Simulation summary

According to r2SCAN+rVV10, a cluster of 3 W atoms on α-cristobalite SiO<sub>2</sub>(101) terminated by 2.4 OSi(CH3)3 and 2.4 OH groups per square nanometer (no reaction with the surface) (remark: this method missed its lab check; may include a change of the surface itself; an atom lies within the surface; rests on an intact structure that is metastable against reacting with the surface; the flat form isn't level) has a relative energy of the upright or heaped isomer with respect to the flat-lying isomer of -0.07 eV.